Computed values

[DFT (PBEsol)] YTiN (space group P4/nmm, no. 129): formation energy = -1.2 eV per atom